First-principles data

r2SCAN+rVV10 run on amorphous SiO2, one Xe atom (remark: not checked against measurements; a learned potential made the glass) finished: activation energy for permeation, from the gas phase to the top of the easiest path through the glass (median of 5 cells) = 2.44 eV, E_perm incl. ZPE (top of easiest path through the glass vs. free gas, median of 5 cells) = 2.46 eV, median Ea for diffusion (highest transition state on the easiest route through the glass vs. the most stable site, n = 5 cells) = 2.74 eV, migration energy Em including zero-point energy (highest point of the easiest path across the glass, relative to the most stable site, 5-cell median) = 2.75 eV